* La2CoMnO6 [P21/c], at 600 K: r²SCAN+U phonon thermal conductivity (κ_ph) 2.5 W m⁻¹ K⁻¹, phonon thermal conductivity of the isotopically pure crystal 2.5 W m⁻¹ K⁻¹, κ_ph with boundary scattering for 100 nm grains 2.1 W m⁻¹ K⁻¹, thermal diffusivity of the lattice 0.75 mm²/s, C_V 3.29 MJ/(m³ K), C_v-weighted anharmonic phonon linewidth as % of frequency 5.1
* NdTeF [P4/nmm], at 300 K: r2SCAN lattice thermal conductivity (κ_l) along [100] 3.0 W m⁻¹ K⁻¹, κ_lat (b axis) 3.0 W m⁻¹ K⁻¹, c-axis lattice thermal conductivity 1.6 W m⁻¹ K⁻¹
* Cr5GaSe8 [F-43m], at 300 K: r2SCAN (remark: metallic, and in good metals electrons carry most of the heat; the lattice part leaves out scattering by electrons, so may be too high) phonon thermal conductivity (κ_ph) 8.8 W m⁻¹ K⁻¹, phonon thermal conductivity of the isotopically pure crystal 9.0 W m⁻¹ K⁻¹, κ_ph with boundary scattering for 100 nm grains 4.3 W m⁻¹ K⁻¹, thermal diffusivity of the lattice 4.8 mm²/s, C_V 1.82 MJ/(m³ K), C_v-weighted anharmonic phonon linewidth as % of frequency 0.84
* Cr5ZnS8 [I-4m2], at 300 K: r2SCAN lattice thermal conductivity (κ_l) along [100] 12 W m⁻¹ K⁻¹, κ_lat (b axis) 12 W m⁻¹ K⁻¹, c-axis lattice thermal conductivity 12 W m⁻¹ K⁻¹